{"formula": "AuSbTeSe", "sg": "R3m", "xc": "PBEsol", "density of electronic states g(E) within roughly 0.2 eV on either side of the Fermi level [states/eV per atom]": 0.332, "Fermi velocity averaged over the Fermi surface [10⁵ m/s]": 9.267}
{"formula": "TiAlAs", "sg": "Fdd2", "xc": "MS2", "density of electronic states g(E) within roughly 0.2 eV on either side of the Fermi level [states/eV per atom]": 0.332}
{"formula": "Fe4Co5Pt", "sg": "Cmmm", "case": "+1% uniaxial strain along [001], other dimensions held", "xc": "LDA", "density of electronic states g(E) within roughly 0.2 eV on either side of the Fermi level [states/eV per atom]": 1.050, "DOS spin polarization near E_F [%]": -64.08, "maximum site-projected spin moment [Bohr magnetons]": 2.619}
{"formula": "CoAuSn8", "sg": "C222", "case": "keeping the PdAuSn8 lattice", "xc": "PBEsol", "density of electronic states g(E) within roughly 0.2 eV on either side of the Fermi level [states/eV per atom]": 0.402}
{"formula": "Fe4CoPtNi2", "sg": "P4/mmm", "xc": "vdW-DF", "density of electronic states g(E) within roughly 0.2 eV on either side of the Fermi level [states/eV per atom]": 0.856, "DOS spin polarization near E_F [%]": -34.33, "maximum site-projected spin moment [Bohr magnetons]": 2.642}
{"formula": "WMn", "sg": "Cmm2", "xc": "LDA", "density of electronic states g(E) within roughly 0.2 eV on either side of the Fermi level [states/eV per atom]": 1.153, "DOS spin polarization near E_F [%]": 36.89, "maximum site-projected spin moment [Bohr magnetons]": 1.347}
{"formula": "ZrIn3N4", "sg": "Pm-3m", "xc": "PBEsol", "density of electronic states g(E) within roughly 0.2 eV on either side of the Fermi level [states/eV per atom]": 0.268}
{"formula": "Sr2NbSnO6", "sg": "P4/mmm", "xc": "PBE", "density of electronic states g(E) within roughly 0.2 eV on either side of the Fermi level [states/eV per atom]": 0.290}
{"formula": "B2 TiPt", "sg": "Pm-3m", "xc": "LDA", "density of electronic states g(E) within roughly 0.2 eV on either side of the Fermi level [states/eV per atom]": 1.369, "Fermi velocity averaged over the Fermi surface [10⁵ m/s]": 4.072}
{"formula": "Al2B2N3Sb", "sg": "P3m1", "case": "at 20 GPa", "xc": "r2SCAN", "density of electronic states g(E) within roughly 0.2 eV on either side of the Fermi level [states/eV per atom]": 0.138}
{"formula": "BaTi2SnS6", "sg": "P4/mmm", "xc": "PBE", "density of electronic states g(E) within roughly 0.2 eV on either side of the Fermi level [states/eV per atom]": 0.268}
{"formula": "V3RuCo2Si3", "sg": "Imm2", "case": "(001) biaxial strain, ε = +2.4%", "xc": "PW91", "density of electronic states g(E) within roughly 0.2 eV on either side of the Fermi level [states/eV per atom]": 0.555}